Task: estimate the GGA-PBEsol result for cubic CoAl$_{3}$ (Pm-3m) (uniaxially strained by -2.4% along [111]).
Answer: lowest optical phonon frequency at Γ (imaginary shown as negative) 141.8 cm-1

Task: estimate the PBE+U result for monoclinic Eu$_{2}$BO$_{3}$Br (P2$_{1}$/c).
Answer: net magnetic moment μ 2.00 μ_B/atom

Task: estimate the HSE06@PBE result for orthorhombic ordered KCl$_{0.75}$Br$_{0.25}$ (Pmmm).
Answer: calculated direct band gap 6.019 eV

Task: estimate the GGA-PBE result for orthorhombic Ba$_{2}$ScTaO$_{6}$ (Amm2).
Answer: ΔE$_{f}$ -3.13 eV/atom

Task: estimate the MACE-MPA-0 (machine-learned potential) result for a 2D sheet of WSSe (-1.5% equibiaxial in-plane strain) (remark: without LO-TO splitting).
Answer: ω$_{max}$(Γ) 405 cm-1

Q: What does GGA-PBEsol give for monoclinic Cd$_{2}$Mg$_{2}$S$_{3}$Se (Cm)?
A: The calculated band gap E$_{g}$ is 1.76 eV.

Q: What does r²SCAN give for rhombohedral CoPd (R-3m)?
A: The net magnetic moment μ is 1.13 μ_B/atom.
Experiment gives CoPd (phase not stated) a saturation moment per atom of 1.16 μB.

Task: estimate the SevenNet-l3i5 (machine-learned potential) result for HfGe2SiO8 (P2/m).
Answer: isotropic shear modulus μ (Hill approximation) 127.7 GPa and Young's modulus (Voigt–Reuss–Hill average) 322.4 GPa